r2SCAN+rVV10 run on BaSnAs2 (I-42d) finished: occupation n_5p per Ba atom = 6.0, centre of gravity of the occupied Ba 5p states with respect to the top of the valence band = -14.16 eV, occupation n_5s per Sn atom = 1.3, centre of gravity of the occupied Sn 5s states with respect to the top of the valence band = -8.64 eV, occupation n_5p per Sn atom = 2.3, occupation n_4s per As atom = 1.7
r2SCAN meta-GGA run on CaMnB4 (Cmmm) finished: mean Bader charge on calcium atoms = 1.35 e, mean Bader charge on manganese atoms = 0.77 e, mean Bader charge on boron atoms = -0.53 e
r2SCAN+rVV10 run on GdHBrF (R-3m) finished: ΔE to next CB (same spin) = 0.00 eV, hole effective mass = 2.0 mₑ, hole density-of-states effective mass = 2.6 mₑ, VB effective density of states at room temperature = 1.1e+20 cm^-3, separation of the two highest valence bands in the VBM spin channel = 0.27 eV
r2SCAN meta-GGA run on MgZrCu2 (Fm-3m) finished: occupation n_4d per Zr atom = 3.6, Zr 4d-band center vs. E_F (occupied states) = -1.98 eV, occupation n_3d per Cu atom = 9.7, Cu 3d-band center vs. E_F (occupied states) = -3.23 eV